Computed values

Within HSE06, a gallium dangling bond back-bonded to three nitrogen atoms near the interface of SiO₂ on polar GaN faces (0.7 Å into the GaN from interface 1, the Ga face, (0001), of GaN against SiO2, total charge 0, reaction: Ga• + H2 → Ga-H + H) (remark: one path at one site in one model; the released atom ends up bonded, not free; more than one step, with one saddle converged; not checked against measurements) is found to have a reverse reaction barrier of 0.58 eV.

the gas-phase reaction Al(CH3)ClI → AlCl + CH3I was studied in transition-state theory on r²SCAN-D4//PBE0-D3(BJ) with Lindemann falloff (remark: the same calculation in ωB97M-V missed its lab check on main-group rates; the program warned about an electronic state), where its log10(k_uni/s⁻¹) at 300 °C, 100 Pa N₂ buffer gas equals -21.5.

Within PBEsol ΔSCF on HSE06 geometries, an O atom (bonded to 2 Zn at 1.85 to 1.87 Å and 1 In at 2.01 Å; 3.8 Å from the defect's centre; at the interface) at an O vacancy with added F (charge +1; 0.8 Å into the amorphous InGaZnO4 from the interface) in a stack of amorphous HfO2 on amorphous InGaZnO4 (remark: atoms' shifts narrowly missed their lab check; one small model of the interface; includes a wider rearrangement of the stack; atoms move off their sites) is found to have an O 1s core-level shift (CLS) referenced to the same atom in the defect-free cell of 0.46 eV, a contribution of initial-state effects to the oxygen 1s XPS shift compared with the same atom without the defect of 0.41 eV and a core-hole screening contribution to the O 1s shift with respect to the same atom in the absence of the defect of 0.05 eV.

Within CCSD(T)//ωB97X-D3(BJ), electron-impact ion-pair formation from gas-phase InH₂(NH₃) producing InH₂⁻ and NH₃⁺ (remark: not checked against measurements) is found to have a thermodynamic threshold energy at 0 K of 9.31 eV.

the aqueous-phase ligand substitution [Ni(H₂O)₆]²⁺ + C₇H₄O₃²⁻ → [Ni(C₇H₄O₃)(H₂O)₄] + 2 H₂O (ligand, in any protonation state: salicylate) was studied in PBE0-D3(BJ)/SMD//B3LYP-D4 with no outer waters (remark: the same calculation in ωB97M-V/SMD missed its lab check; the method's mean absolute error on like measurements is 8.8 log units), where its log K for binding at 25 °C equals 20.8.

CFO* → CF* + O* on Rh(111) was studied in harmonic transition-state theory on rev-vdW-DF2 (remark: this method missed its lab check on barriers), where its log10(k1/s⁻¹), forward step, T = 200 °C equals -3.1, its log10(k1/s⁻¹), forward step, T = 300 °C equals -0.3, its log10(k1/s⁻¹), forward step, T = 400 °C equals 1.6 and its common logarithm of the rate constant of the back reaction in s⁻¹ per site, at 300 °C and unit coverages equals -2.4.

Within r²SCAN ΔSCF on r²SCAN+rVV10 geometries, a C atom (in C3H9Si; bonded to 3 H and Si; one of 3 alike) of the adsorbed product of the step SiMe3Cl → SiMe3* + Cl* on pristine p(2×2)-reconstructed Si(100) with buckled dimers (areal coverage of 0.85 per square nanometer) (remark: not checked against measurements; the product may have lower forms) is found to have a C 1s XPS chemical shift vs. C bonded to 3 H and one Si in gas-phase TMCS of -1.14 eV, an initial-state part of the C 1s shift (relative to C bonded to 3 H and Si in gaseous SiMe3Cl) of 0.43 eV and a final-state (screening) part of the C 1s shift (relative to C bonded to 3 H and Si in gaseous SiMe3Cl) of -1.57 eV.

The reaction O-H* + Ru(cymene)(chd) → O-Ru(chd)(cymene·H)* (Ru(cymene)(chd) = (1,3-cyclohexadiene)(p-cymene)ruthenium) at a full inhibitor layer of bis(dimethylamino)dimethylsilane (bound by SiMe2(NMe2)2 + H* → SiC4H12N* + C2H7N; 0.7 per nm²) on SiOCH, modeled as methylated amorphous SiO₂ with 2.8 Si-CH₃ and 1.4 OH per nm² (1.45 nm² surface unit cell, gas-phase pressure of 10 Pa) was studied in transition-state theory on rev-vdW-DF2//r²SCAN+rVV10 (remark: not checked against measurements; an unconfirmed saddle; one patch of a glass that a learned potential made; the product can fall back, so it assumes a further step that takes 1 s; the slab may have a lower form; with estimated vibrations), where its log10 of net reaction events per site per second at 150 °C, disregarding competing reactions equals -22.2, its log10 of net reaction events per site per second at 250 °C, disregarding competing reactions equals -21.1 and its log10 of net reaction events per site per second at 350 °C, disregarding competing reactions equals -20.3.

the gas-phase reaction W((CH3)3CN)2(N(CH3)2)2 → W((CH3)3CN)(N(CH3)2)2 + (CH3)3CN was studied in RPBE//PBE0-D3(BJ) (remark: not checked against measurements; a species has a lower, rearranged form), where its enthalpy of reaction at 298 K equals 471.0 kJ/mol.

a free-standing (1̄01) slab of monoclinic (P21/c) Hf₀.₅Zr₀.₅O₂ with 8 cation layers (Hf and Zr on alternate atomic planes, top and bottom surfaces each with 1 × (2 F in place of one O) per 35 Å² cell) was studied in r²SCAN+rVV10 (remark: not checked against measurements), where its interlayer spacing between cation layers 1 and 2 (numbered from the surface, averaged over both faces) equals 1.852 Å, its interlayer spacing between cation layers 2 and 3 (numbered from the surface, averaged over both faces) equals 2.050 Å, its interlayer spacing between cation layers 3 and 4 (numbered from the surface, averaged over both faces) equals 1.988 Å and its interlayer spacing between cation layers 4 and 5 (numbered from the surface, averaged over both faces) equals 1.975 Å.

Hydrogen trapped by the phosphorus vacancy in MoP (P6̄m2, no. 187) was studied in r2SCAN (remark: not checked against measurements), where its log10 of the vacancy-to-host-atom ratio at which half of the hydrogen is trapped at 100 °C equals -12.4, its log10 of the vacancy-to-host-atom ratio at which half of the hydrogen is trapped at 400 °C equals -7.3 and its log10 of the vacancy-to-host-atom ratio at which half of the hydrogen is trapped at 800 °C equals -5.0.

Within B3LYP-D4/C-PCM with no outer waters, the WO₂(C₆H₅O₇)(OH)²⁻ ion in water solution (distorted octahedral, singlet, ligand bound by 1 alcohol O and 2 carboxyl O, protonated at carboxyl O; ligand, in any protonation state: citrate) is found to have an oxygen–hydrogen bond length for the most positive hydrogen of 0.970 Å, a zero-point energy of 361.8 kJ/mol and a coordination number of W of 6.

The point defect Si_Pd in Pd₂Si (P6̄2m, no. 189) (Pd sublattice, 3g sites) was studied in r2SCAN (remark: the crystal distorts easily, so it may depend on the cell; may depend on the cell's size), where its defect relaxation volume (180-site supercell) equals 3.7 Å³, its d_min(defect–Pd) equals 2.59 Å, its off-center displacement of the Si defect atom equals 0.14 Å and its Bader charge on the Si point-defect atom equals 0.52 e.

Within HSE06, the point defect O_C in 4H-CSi (4H polytype, charge +1, spin 1/2, on the hexagonal site of C, about Cs symmetry, nucleus: C with 4 Si at 1.88 to 1.89 Å, 4.59 Å from the atom with the most spin) is found to have a principal ¹³C hyperfine coupling constant of smallest magnitude of 15.3 MHz, a principal ¹³C hyperfine coupling constant of intermediate magnitude of 15.4 MHz, a largest-magnitude principal value of the ¹³C hyperfine tensor of 20.2 MHz and a core-polarization contribution to the ¹³C isotropic hyperfine coupling constant of -1.36 MHz.

AlN in the flat-layer P6_3/mmc-type hexagonal structure (planarity imposed), with Mg on 4.17% and Hf on 4.17% of cation sites (fully relaxed, single Al₄₄Mg₂Hf₂N₄₈ SQS) was studied in r2SCAN (remark: not checked against measurements), where its a-axis lattice constant equals 3.323 Å and its c lattice parameter equals 4.178 Å.

Within HSE06, the (B_Si–C_Si) defect complex in β-N₄Si₃ (charge +1, spin 1, about Cs symmetry, nucleus: B with 4 N at 1.55 to 1.61 Å, part of the defect, 1.61 Å from the atom with the most spin) (remark: in a test radical the isotropic part was over 25% off the all-electron value) is found to have an isotropic ¹¹B hyperfine coupling constant of -14.5 MHz and an axial part b of the boron-11 hyperfine tensor (where A∥ = a + 2b) of 2.73 MHz.

CrB-type BTa was studied in r²SCAN + spin-orbit coupling + Boltzmann transport (remark: the same calculation in r2SCAN missed its lab check), where its ρph along the a axis at 373 K equals 19.4 uOhm cm, its phonon-limited electrical resistivity along b at 373 K equals 13.2 uOhm cm, its ρc(373 K), phonon-limited equals 13.2 uOhm cm and its direction-averaged phonon-limited resistivity at 373 K equals 14.8 uOhm cm.

polar orthorhombic (Pca21) ZrO2 with Er on 6.25% of the cation sites and compensating vacancies on 1.56% of the O sites (stress-free, one quasi-random Zr30Er2O63 cell) was studied in r²SCAN+rVV10 (remark: not checked against measurements), where its a-axis lattice constant equals 5.279 Å, its lattice parameter b equals 5.075 Å and its c lattice parameter equals 5.109 Å.

Within B3LYP-D4/C-PCM, the aqueous cleavage of the Si-O bond of Si(OH)2-O in the ring Si(OH)2O(SiH2O) (a cluster model of strained SiO2) by OH⁻ (3 further explicit waters, etchant at 1 mol/L, associative path) (remark: this method missed its lab check) is found to have a ΔG(lower → upper point) at T = 25 °C using the barrier-determining pair from ωB97M-V of 47.6 kJ/mol.

Within TASK, V_O near the interface of m-HfO₂ (001) over amorphous SiO₂ (z = 0.6 Å into a-SiO₂ (z = 0 at interface 1), bonding neighbors: 1 Hf, 1 Si) (remark: one site in one model; the same calculation in HSE06 missed its lab check) is found to have a disproportionation energy U_eff for 2 D^q → D^(q+1) + D^(q−1), q = +1 of -1.64 eV, a disproportionation energy U_eff for 2 D^q → D^(q+1) + D^(q−1), q = 0 of 2.07 eV and a disproportionation energy U_eff for 2 D^q → D^(q+1) + D^(q−1), q = -1 of 0.90 eV.

Within PBE0-D3(BJ)/SMD//B3LYP-D4 with no outer waters, [TaO(OH)₃(H₂O)₂](aq) + C₇H₅NO₄ ⇌ [Ta(C₇H₃NO₄)(OH)₃(H₂O)](aq) + 2 H₂O (ligand, in any protonation state: dipicolinate) (remark: not checked against measurements, and ωB97M-V/SMD's mean absolute error on binding constants is 8.1 log units) is found to have a logarithm of the equilibrium constant (log_10 K) at 25 °C of 15.0.

Within CCSD(T)//ωB97X-D3(BJ), the appearance of O⁺ from gaseous Ir(O)H₂ under electron impact (co-products: IrH₂ + 2 e⁻) (remark: not checked against measurements; some of this molecule's thresholds have a large triples correction) is found to have a thermodynamic threshold energy at 0 K of 18.01 eV.

B₂GaRh₅Sc₂ (P4/mbm, no. 127) (r2SCAN-relaxed structure) was studied in r²SCAN + spin-orbit coupling, where its ballistic-limit conductance per cross-sectional area, current crossing the (001) plane equals 0.338 ×10¹⁵ S/m², its ballistic-limit conductance per cross-sectional area, current crossing the (100) plane equals 0.195 ×10¹⁵ S/m², its ballistic-limit conductance per cross-sectional area, current crossing the (110) plane equals 0.188 ×10¹⁵ S/m², its ballistic-limit conductance per cross-sectional area, current crossing the (101) plane equals 0.330 ×10¹⁵ S/m² and its ballistic-limit conductance per cross-sectional area, current crossing the (111) plane equals 0.322 ×10¹⁵ S/m².

Within ωB97M-V/SMD//B3LYP-D4 with no outer waters, aqueous [InF(OH)(H2O)4]⁺ (octahedral, singlet) is found to have an In–F Wiberg bond index of 0.45, an indium–hydroxo Wiberg bond order (WBO) of 0.59, a min. In–O(aqua) Wiberg bond order (WBO) of 0.26 and a maximum In–OH₂ Wiberg bond index of 0.27.

The point defect Cu_Ga in GaN (charge +1, spin 3/2, about C3v symmetry, nucleus: Cu with 4 N at 1.96 Å, part of the defect and with the most spin) was studied in HSE06 (remark: transition-metal guests' couplings missed their lab check; much of the isotropic part may be the PAW potential's error; the orbital term is left out, and may be large), where its Fermi contact contribution to the ⁶³Cu hyperfine coupling equals -265 MHz.

The reaction O-H* + Ru(EtCp)2 → O-Ru(EtCp)* + EtCpH (Ru(EtCp)2 = bis(ethylcyclopentadienyl)ruthenium) at a full inhibitor layer of aniline (bound by aniline + OH* → C6H6N* + H2O; 4.5 per nm²), less one molecule per cell, on amorphous Al₂O₃ with 7.2 OH/nm² (1.11 nm² surface unit cell, gas-phase pressure of 10 Pa) was studied in transition-state theory on ωB97M-V//r²SCAN+rVV10 (remark: not checked against measurements; a surface atom is drawn up, over an unknown barrier; crowded by its periodic images; from a constrained structure, not a true saddle; one patch of a glass that a learned potential made; the final products' energy is unknown; the slab has a lower form; with estimated vibrations), where its log10 of net reaction events per site per second at 150 °C, disregarding competing reactions equals -51.6, its log10 of net reaction events per site per second at 250 °C, disregarding competing reactions equals -42.2 and its log10 of net reaction events per site per second at 350 °C, disregarding competing reactions equals -35.8.

Within r²SCAN+rVV10, CF₂ over Ru(0001) partly covered by a (2×2) O adlayer of one-quarter monolayer in hcp threefold hollows (intact molecule, surface coverage 0.99 nm^-2) (remark: a lower site may have been missed; at best metastable, as a reacted form is lower in r2SCAN+rVV10) is found to have a shortest F-Ru bond length between adsorbate and surface of 2.40 Å, a shortest C-Ru bond length between adsorbate and surface of 2.04 Å and a largest Δr(C–F) upon adsorption of 0.116 Å.

Within one-shot HSE06 on r²SCAN+rVV10 orbitals and geometries, a free-standing (100) film of 8 cation layers cut from tetragonal (P42/nmc) ZrO2 (indexed on a 3.6 × 3.6 × 5.2 Å cell, with 3 H2O taken up on each face per 37 Å² cell) (remark: the same calculation in r2SCAN+rVV10 missed its lab check) is found to have a surface energy γ (mean of both faces, relative to the crystal and free H2O at 0 K) of -0.13 J m-2.

wurtzite GaN:Ge with 12.5% cation-site substitution and 4.17% of cation sites vacant for charge compensation (fully relaxed, single Ga₄₀Ge₆N₄₈ SQS) was studied in r2SCAN (remark: not checked against measurements), where its longitudinal sound velocity v33^D equals 7.91 km s⁻¹.

the reaction Al(C2H5)F* → Al(C2H5)* + F* on Al-terminated RuAl(100) was studied in optB88-vdW//rev-vdW-DF2 (remark: the same calculation in rev-vdW-DF2 missed its lab check), where its barrier height from the adsorbed reactant to the transition state equals 0.81 eV.

Within G0W0@PBEsol on r²SCAN+rVV10 geometries, cassiterite (O₂Sn) (remark: not checked against measurements) is found to have a computed energy gap of 3.01 eV. As measured, it has a band gap of 3.5 eV (n-type electrode).

the aqueous cleavage of the Si-C bond of Si(OH)3-C≡CH (a cluster model of a low-k film, as made or after a plasma) by HF (3 additional explicit H₂O, etchant at 1 mol L⁻¹, associative reaction path) was studied in ωB97M-V/SMD//B3LYP-D4 (remark: this method missed its lab check), where its gas-phase electronic term ΔE‡_gas of the Gibbs energy of activation at 25 °C equals 22.0 kJ/mol, its implicit solvation term in ΔG‡ (25 °C) equals -3.8 kJ/mol, its ΔZPE‡ at 25 °C equals 10.6 kJ/mol, its ΔH_therm contribution to ΔG‡(25 °C) equals -2.5 kJ/mol and its entropy correction (-TΔS) to the Gibbs activation energy at 25 °C equals 54.4 kJ/mol.